Calculated properties

1. (110) Co<sub>4</sub>CuGa<sub>5</sub> surface (P4/mmm), film thickness 6.0 Å: DFT-r2SCAN (remark: doubtful) work function 4.84 eV